We ran r2SCAN+rVV10 on Ag14 Sn2 Te9 in P-1, No. 2 and found that its electron effective mass at 18° from the normal to the ac plane is 0.13 m_0, its electron effective mass in a direction tilted 18 degrees from the a axis is 0.16 m_0 and its effective electron mass at 8° to the ab-plane normal is 0.77 m_0.
We ran r2SCAN+U on O12 Sc1 Sr4 V3 in I4/mmm, No. 139 and found that its mn* parallel to the (001) plane is 0.53 m_0 and its me* along c is 9.9 m_0.
When La3NbO7 in Pnma is calculated with r²SCAN, the me* along a is 0.81 m_0, the electron effective mass along b is 5.1 m_0 and the me* along c is 10 m_0.
When C12H12Dy2N2O16 in P-1, No. 2 is calculated with r2SCAN+rVV10, the electron effective mass along b is 2.9 m_0.
When CeScS3 in Pnma is calculated with r²SCAN, the me* along a is 15 m_0, the me* along c is 20 m_0 and the electron effective mass along b is 20 m_0.
We ran r²SCAN on B2 La1 O6 Sc1 in R-3, No. 148 and found that its mn* parallel to the (001) plane is 6.7 m_0 and its me* along c is 15 m_0.
When Al1 Fe1 S7 Sm3 in P63, No. 173 is calculated with r²SCAN, the me* along c is 1.9 m_0.
When Al1 Ba1 O6 Ru1 in P312, No. 149 is calculated with r²SCAN, the mn* parallel to the (001) plane is 8.4 m_0 and the me* along c is 3.7 m_0.
We ran r2SCAN+rVV10 on Cl7 Ga2 O1 Sb1 in P21/m, No. 11 and found that its electron effective mass along b is 2.5 m_0, its effective mass mn* for electrons 7° away from the c axis is 4.5 m_0 and its electron effective mass at 7° from the normal to the bc plane is 8.6 m_0.
We ran r²SCAN on Ba1 O4 P1 Rb1 in Pnma, No. 62 and found that its electron effective mass along b is 0.44 m_0, its me* along c is 0.47 m_0 and its me* along a is 0.57 m_0.
When Tb2ZrSe5 in Pnma is calculated with r²SCAN, the electron effective mass along b is 0.45 m_0, the me* along c is 1.0 m_0 and the me* along a is 1.6 m_0.
When SrCeAsP in R3m is calculated with r2SCAN+rVV10, the mn* parallel to the (001) plane is 35 m_0 and the me* along c is 27 m_0.